At the HSE06 hybrid DFT level, the nitrogen-vacancy pair (N(O)–v(O)) in cubic Sc2O3 shows a binding energy (positive if they attract) (Fermi level at mid-gap) of 0.84 eV, a binding energy (positive if they attract) (Fermi level at the conduction band's bottom) of -0.17 eV and a binding energy (positive if they attract) (between neutral defects) of 2.44 eV.
At the HSE06 hybrid DFT level, the gallium-tungsten pair (Ga(Zn)–W(In)) in InGaZnO4 (P2/m) (alloy with ordered site occupancy) shows a binding energy (positive if they attract) (Ga_Zn(+1) + W_In(+2) → Ga_Zn–W_In(+3)) of -0.61 eV and a binding energy (positive if they attract) (Ga_Zn(+1) + W_In(+1) → Ga_Zn–W_In(+2)) of -0.35 eV.
According to HSE06 hybrid DFT, the aluminum-vacancy pair (Al(La)–v(La)) in hexagonal La2O3 (P-3m1) (remark: the host may rearrange around Al_La–v_La(0); Al_La–v_La can rearrange into a lower defect; the host may rearrange around v_La(0)) has a binding energy (positive if they attract) (Al_La(0) + v_La(0) → Al_La–v_La(0)) of 0.49 eV.
According to r2SCAN meta-GGA, the zinc-zirconium pair (Zn(Ga)–Zr(Ga)) in β-Ga2O3 has a binding energy (positive if they attract) (Zn_Ga(0) + Zr_Ga(+1) → Zn_Ga–Zr_Ga(+1)) of 0.16 eV and a binding energy (positive if they attract) (Zn_Ga(-1) + Zr_Ga(+1) → Zn_Ga–Zr_Ga(0)) of 0.55 eV.